Simulation summary

Q: What does rev-vdW-DF2 on r2SCAN+rVV10 geometries give for the reaction Ti-O + CH3OH → Ti-OCH3 + H-O of one molecule with one Ti-O bond in amorphous TiO2 (at one 1.84 Å bond picked for a low transition state, with the attacked Ti bonded to 6 O, and the leaving O to 2 Ti at an angle of 101° to the bond) (remark: barely checked against measurements; a learned potential made the glass; other bonds change too; probably about 0.2 eV too low, to judge by coupled cluster on molecules; the search is unsure in glasses with a metal; includes a lasting rearrangement of the glass)?
A: The transition-state energy relative to the gas-phase molecule and pristine glass is 0.46 eV.

Q: What does DFT (r2SCAN) give for an In atom (bonded to 5 O; to 6 O without the defect; 3.58 Å from the defect) at interstitial H (charge +1; as a hydroxyl; nearest metals Ga at 2.4 Å, Ga at 2.4 Å, Ga at 2.7 Å, In at 3.1 Å and Ga at 3.1 Å) in amorphous In-Ga-Zn oxide (In:Ga:Zn = 1:4:1) (remark: such values missed their lab check, which had only other elements; a learned potential made the glass)?
A: The ¹¹⁵In nuclear quadrupole coupling constant (C_Q) is 186 MHz and the EFG tensor asymmetry is 0.87.

Task: estimate the DFT (r2SCAN) result for F at the coincidence-site interface joining Cu(001) to TiN(001) (most stable site, solute coverage 1 atom per 0.83 nm², 13:9 coincidence cell, 33.7° rotation, TiN strained 1.5% and 1.5%) (remark: an idealized interface, with no sites tried inside the TiN).
Answer: smallest F-Ti spacing around the F solute 1.95 Å, smallest F-Cu spacing around the F solute 2.25 Å, net Bader charge of the F solute -0.79 e and Voronoi volume of the F solute 12.9 Å³

Task: estimate the PBEsol on HSE06 geometries result for the (V_Al–Sc_Al) defect complex in wurtzite AlN (space group P63mc) (q = -1, S = 1, approx. Cs point group).
Answer: total spin population on the Al atoms 0.04 electrons, total spin population on the N atoms 1.94 electrons and total spin population on the Sc atoms 0.01 electrons

Task: estimate the PW6B95-D3(BJ)//ωB97X-D3(BJ) result for the reactant adduct of the vapor-phase abstraction step MoO2F2 + SiCl3 → MoO2F + SiCl3F (multiplicity = 2) (remark: not checked against measurements).
Answer: ΔH(298 K) relative to separated reactants -14.4 kJ/mol

Task: estimate the DFT (r2SCAN) result for Y at the coincidence-type interphase boundary between (111)-oriented Cu and (0001)-oriented, Ta-terminated trigonal Ta2N (area per solute 0.72 nm², supercell with 13:9 surface cells, rotation angle 13.9°, in-plane strains in Ta2N of -1.2% and -1.2%) (remark: this method missed its lab check; an idealized interface, with no sites tried inside the Ta2N; the conductor would break within itself first).
Answer: change in ideal work of separation per segregant atom, Rice-Wang thermodynamic model, segregant on the Cu fracture surface (negative if embrittling) -1.40 eV and areal change in interface separation energy caused by the solute, solute left on the Cu surface -0.31 J/m^2

Q: What does r2SCAN+rVV10 + harmonic transition-state theory on rescaled r2SCAN geometries and vibrations give for interstitial P (P_i) diffusion in TiC (space group Fm-3m) (at the energy minimum P displaces one C atom and sits on its lattice site) (remark: not checked against measurements; the lowest interstitial has a host atom off its site, which may take a high barrier to reach; in the undisturbed crystal it would dissolve less, bind to vacancies more strongly and perhaps move faster; a lower path may have been missed; most of the impurity would be trapped at vacancies, so a measured diffusivity would be lower; reaching this path from the most stable site may cost more)?
A: The common logarithm of the diffusion constant in m² s⁻¹ at 100 °C is -53.8, the common logarithm of the diffusion constant in m² s⁻¹ at 400 °C is -33.1, the common logarithm of the diffusion constant in m² s⁻¹ at 800 °C is -23.5, the diffusion activation energy Q (from the slope of the Arrhenius plot at 400 °C) is 3.44 eV and the common logarithm of the diffusion frequency factor D₀ in m²/s at 400 °C is -7.3.

Task: estimate the ωB97X-D3(BJ) result for the reactant complex of the gas-phase reaction RuCp2 + Si(OH)(OSiH3)3 → RuCp(OH) + Si(OSiH3)3(cyclo[CHCHCHCHCH]) (singlet; second reactant: a molecular model of a lone silanol; surface modeled: silica).
Answer: entropy minus the summed entropies of the isolated reactants, all at 1 bar and 298 K -183.5 J/(mol K) and q_Hirshfeld (first reactant fragment) 0.08 e

Q: What does DFT (LDA) give for polar orthorhombic (Pca21) HfO2 with Sc on 12.5% of the cation sites and W on 6.25% of the cation sites (stress-free, one quasi-random Hf26Sc4W2O64 cell, uniform polarization reversal through the tetragonal structure) (remark: the same calculation in r2SCAN+rVV10 missed its lab check; the tetragonal structure is distorted; real films switch at far lower fields)?
A: The ideal coercive field from the steepest point of the switching energy profile, forward is 17.8 MV/cm and the backward intrinsic coercive field (maximum-slope estimate from the switching path) is 15.5 MV/cm.

Task: estimate the DFT (r2SCAN) result for zinc blende GaN co-doped with 25% Zn and 25% Sn on the cation sites (zero external stress, random alloy modelled by one Ga24Zn12Sn12N48 SQS) (remark: not checked against measurements).
Answer: a 4.634 Å

Task: estimate the ωB97X-D3(BJ) result for the protonolysis reaction Ti(CH3)Cl3 + CH3CH(CH3)OH → Ti(CH3CH(CH3)O)Cl3 + CH4 in the gas phase.
Answer: Ti-O bond length in the first product (bond formed by the reaction) 1.71 Å, Mayer bond index for the Ti-O bond formed in the first product 1.20, Hirshfeld atomic charge of titanium in product 1 0.47 e, H-C distance (new bond, second product) 1.10 Å and H–C Mayer bond order in the second product (new bond) 1.00

Q: What does rev-vdW-DF2 give for CH3O adsorbed on Ru(0001) precovered with 1.3 dmbd per nm² (1.59 nm² cell, dmbd: 2,3-dimethylbutadiene)?
A: The shortest adsorbate-to-substrate O–Ru bond distance is 2.18 Å, the C–H bond length in the adsorbate is 1.10 Å and the C–O bond length in the adsorbate is 1.42 Å.

Q: What does RPBE give for Al-site Ag at the [1-10] symmetric tilt Σ3 (111) grain boundary in CsCl-type IrAl (1 solute atom per 0.62 nm²) (remark: not checked against measurements; the fracture surfaces are metastable)?
A: The Rice-Wang ΔW_sep per solute, most favorable free-surface site on either side of the fracture (< 0 embrittling) is -0.20 eV.

Task: estimate the r2SCAN+rVV10 on rescaled rev-vdW-DF2 geometries result for the Nb_Ni defect at a site 2.0 Å under the (111) surface of ferromagnetically ordered Ni (remark: the same calculation in rev-vdW-DF2 missed its lab check on pure metals).
Answer: Nb_Ni defect formation energy (μ_Nb from solid Nb, μ_Ni from ferromagnetic bulk Ni) -0.50 eV and E_segr from a like site at 4.0 Å depth to this site (negative if exothermic) -0.20 eV

Task: estimate the HISS result for the point defect Ni_Si in Si2N2O (space group Cmc21) (N↑ − N↓ equivalent to 3 μB at q = -1 and 2 μB at q = -2) (remark: such values missed their lab check).
Answer: reorganisation energy λ for q = -1, starting at the q = -2 equilibrium geometry 0.95 eV, Huang-Rhys parameter for charge state -1, from the relaxed geometry of charge state -2 17, ħΩ (charge -1, -1/-2 configuration coordinate) 45 meV, reorganisation energy λ for q = -2, starting at the q = -1 equilibrium geometry 0.94 eV, Huang-Rhys parameter for charge state -2, from the relaxed geometry of charge state -1 18 and ħΩ (charge -2, -1/-2 configuration coordinate) 44 meV

Task: estimate the BEEF-vdW on rev-vdW-DF2 geometries result for an ordered monolayer of the silanetriol C10H7F17O3Si (O-H* + R-Si(OH)3 → O-Si(OH)2R* + H2O, R = 1H,1H,2H,2H-perfluorodecyl) on hydroxylated wurtzite ZnO(0001), with 5.6 bridging OH per nm² (grafting density 2.77 molecules/nm², 1 per simulation cell) (remark: this kind of calculation missed its lab check; the polar slab has an unscreened field; such changes were mostly too negative; the silanes aren't cross-linked; protons moved, so the layer isn't quite the equation's product; includes a rearrangement of the surface).
Answer: change in work function after coating, taken as the vacuum-level step with band bending neglected 3.29 eV

Task: estimate the RPBE result for Mo diffusion along the coincidence interface of Ru(0001) with O-terminated α-quartz SiO2(0001) (surface cell ratio 13:4, misorientation 13.9°, ε1 = -0.9% and ε2 = -0.9% in SiO2) (remark: the same calculation in r2SCAN missed its lab check; an idealized interface; metastable, as the host can rebuild around the defect; a lower path may exist).
Answer: minimum activation energy over directions, referenced to bulk diffusion -1.88 eV and effective boundary activation energy with segregation, Qgb + E_seg, minus the bulk activation energy (lowest-Q direction) -2.89 eV

Q: What does DFT (PBEsol) give for a 4-atom In cluster on bare C54 TiSi2, (001) face (lowest-lying isomer found, unreacted with the support) (remark: the same calculation in r2SCAN+rVV10 missed its lab check; rests on an intact structure that is metastable against reacting with the surface; the thin slab distorts; the surface is metastable, as it has a lower form)?
A: The energy gain per atom on clustering of isolated adatoms (positive if clustering is favourable) is 0.26 eV, the energy required to detach a single atom from the cluster onto the bare surface as an isolated adatom is 0.40 eV and the fragmentation energy, N → 2 + 2 atoms, both fragments adsorbed is 0.05 eV.

Task: estimate the rev-vdW-DF2 result for the band of the antisymmetric La-O stretch of OH bonded to three La (mixed with the bend of OH bonded to three La; one mode per cell) at the reacting site before the step O-H* + SiMe3(NMe2) → O-SiMe3* + HNMe2 on hydroxylated (0001) surface of hexagonal La2O3 with 10.0 OH groups per square nanometer (1.2 nm² per periodic cell) (remark: such values missed their lab check in r2SCAN+rVV10; one of several forms of this termination; less sure, as it couples to atoms that were held).
Answer: ν̃_harm 395 1/cm

Q: What does DFT (r2SCAN) give for the (Ti_Hf–La_Hf) defect complex in ZrHfO4 (space group Pc) (polar orthorhombic, layer-by-layer Hf/Zr ordering on (001), defect charge -1)?
A: The Bader charge on a single O atom at 1.0 Å from the defect centre is -1.21 e, the Bader charge on a single O atom at 2.3 Å from the defect centre is -1.30 e, the mean QTAIM charge q(O) of 2 atoms 2.5 Å from the centre of the defect is -1.30 e, the Bader charge on a single O atom at 2.6 Å from the defect centre is -1.31 e, the Bader charge on a single O atom at 2.8 Å from the defect centre is -1.30 e and the mean QTAIM charge q(O) of 2 atoms 3.1 Å from the centre of the defect is -1.34 e.

Task: estimate the DFT (r2SCAN) result for an O atom (bonded to 2 Ga and 1 Zn; 2.07 Å from the defect) at interstitial H (charge +1; as a hydroxyl; nearest metals Ga at 2.5 Å, Ga at 2.6 Å, Ga at 2.7 Å, Zn at 2.9 Å and Ga at 2.9 Å) in amorphous Ga-Zn oxide (Ga:Zn = 2:1) (remark: such values missed their lab check; a learned potential made the glass; includes a lasting rearrangement of the glass).
Answer: C_Q (e²qQ/h) of ¹⁷O 4.77 MHz and EFG tensor asymmetry 0.34

Q: What does DFT (PBEsol) give for wurtzite Zn0.67Mg0.33O with Be on 4.17% of the cation sites (stress-free, one quasi-random Zn30Mg16Be2O48 cell, single domain) (remark: the same calculation in r2SCAN+rVV10 missed its lab check)?
A: The piezoelectric strain constant d33 is 14.0 pm/V, the piezoelectric strain constant d31 is -6.5 pm/V, the piezoelectric strain constant d15 is -10.9 pm/V and the effective piezoelectric coefficient d33,f of a clamped film along c is 7.05 pm/V.

Q: What does r2SCAN-D4//ωB97X-D3(BJ) give for the gas-phase ion-pair formation e⁻ + LaH(tBu)2 → LaH(tBu)⁺ (rearranged) + tBu⁻ + e⁻ (remark: not checked against measurements)?
A: The Eth (thermochemical, 0 K) is 7.26 eV.

Task: estimate the rev-vdW-DF2 result for an ordered monolayer of the phosphonic acid C12H24F3O3P (R-PO(OH)2 → RPO3H* + H*, R = 12,12,12-trifluorododecyl, H* on a surface anion) on pristine (110) surface of rutile SnO2 (remark: not checked against measurements; sensitive to the slab's thickness; a small difference, which magnifies errors; at one density or more, a proton has passed between the heads, so the equation gives their average form; at one density or more, protons moved, so the layer isn't quite the equation's product).
Answer: ΔE per added molecule (2.33 → 3.11 molecules/nm², ΔE < 0 favorable) -3.0 eV

Q: What does rev-vdW-DF2 give for an ordered monolayer of the sulfonic acid C10H5F17O3S (R-SO3H → RSO3* + ½ H2, R = 1H,1H,2H,2H-perfluorodecyl) on bare Mo(110) (2.86 molecules per nm², 1 per cell)?
A: The number of gauche defects in the tails is 0 per cell, the mean number of surface anchoring bonds is 3 per molecule and the bond length ⟨r(O_mol–Mo_surf)⟩ is 2.26 Å.

Q: What does HSE06-D3(BJ)//r2SCAN+rVV10 with a ωB97M-V cluster correction give for the reaction Zr-O-H* + SiH3(NiPr2) → Zr-O-SiH3* + HNiPr2 (next cycle's ligand exchange; following O-H* + ZrCl4 → O-ZrCl3* + HCl and then O-ZrCl3* + H2O → O-ZrCl2(OH)* + HCl and then O-ZrCl2(OH)* + H2O → O-ZrCl(OH)2* + HCl and then O-ZrCl(OH)2* + H2O → O-Zr(OH)3* + HCl; the grafted Zr is bonded to one O and one OH of the surface) on α-cristobalite SiO2(101) with 4.9 single silanols per nm² (1.63 nm² cell) (remark: r2SCAN+rVV10 missed its lab check on barriers; a higher saddle may lie on the way)?
A: The activation barrier from an intermediate is 0.43 eV and the transition-state energy relative to the separated reactants is -0.80 eV.

Q: What does PBEsol on rescaled r2SCAN geometries give for an additional Cl atom in a-W4N (in one cell, at the most stable site, with nearby atoms W 2.39, W 2.43, W 2.53, W 2.54, W 2.55, W 2.61, W 2.95 Å away, without zero-point energy) (remark: not checked against measurements; a most stable site has a host atom moved to another place, and a lower one may have been missed; a learned potential made the glass)?
A: The energy change per atom on dissolving from Cl2 gas into the most stable site is 0.67 eV.

Task: estimate the hybrid DFT (HSE06) result for the point defect Pt_i in rock salt MgO (at the energy minimum of the migration path) (remark: not checked against measurements).
Answer: lowest principal value of the elastic dipole tensor for q = +2, EF = E_VBM (positive = expansive) 15.8 eV, second-largest principal value of the elastic dipole tensor Pij at q = +2 with the Fermi level at the valence band edge (positive sign for expansion) 43.4 eV and elastic dipole tensor, max. principal value (q = +2, EF at VBM, > 0 for expansion) 49.1 eV

Q: What does r2SCAN+rVV10 give for a bilayer of α-In2Se3-type In2Te3 (fourfold side up) on α-In2Se3-type In2Te3 (fourfold side down) with its upper layer shifted 5/12 of the cell's long diagonal from AbBcA AbCcA stacking (sites lettered from the bottom, anions in capitals, AbBcA BcAaB is at 1/3) (remark: not checked against measurements; a layer's own planes slip at some shifts, so it may keep its form only by symmetry)?
A: The energy above the AbBcA BcAaB stacking is 13.18 meV per unit cell and the spacing of the atomic planes bounding the van der Waals gap is 3.223 Å.

Q: What does HSE06 on r2SCAN geometries give for an O atom (bonded to 3 Ga and 1 Zn at 1.94 to 2.11 Å) in amorphous mixed oxide of indium, gallium and zinc in the atomic proportions 2:3:1 (no defects, quench #5) (remark: such values missed their lab check; a learned potential made the glass)?
A: The C_Q (e²qQ/h) of ¹⁷O is 1.64 MHz.

Task: estimate the transition-state theory on HSE06-D3(BJ)//r2SCAN+rVV10 result for the reaction O-H* + O-AlBr2* → (O)2AlBr* + HBr (later ligand exchange; following O-H* + AlBr3 → O-AlBr2* + HBr; the grafted Al is bonded to one O and two OH of the surface) on hydroxylated alpha-Al2O3 (0001) surface with 15.3 bridging OH groups per square nanometre (in-plane supercell area 1.37 nm²) (remark: r2SCAN+rVV10 missed its lab check on barriers; the products lie above the transition state).
Answer: common logarithm of the reaction rate constant over the barrier (s⁻¹) at T = 100 °C 7.9, common logarithm of the reaction rate constant over the barrier (s⁻¹) at T = 200 °C 8.9, common logarithm of the reaction rate constant over the barrier (s⁻¹) at T = 300 °C 9.5 and common logarithm of the reaction rate constant over the barrier (s⁻¹) at T = 400 °C 10.0

Task: estimate the BEEF-vdW on rescaled rev-vdW-DF2 geometries result for subsurface interstitial B under the Si/Ti-terminated TiSi(210) surface (axes b < c < a, 1.0 B atoms/nm², most stable site 2.15 to 4.3 Å deep) (remark: the same calculation in rev-vdW-DF2 missed its lab check on pure metals).
Answer: incorporation energy of B with μ_B = E(BH3) − 3/2 E(H2) (gas-phase molecules, negative when exothermic) 0.13 eV and energy relative to adsorbed B -0.57 eV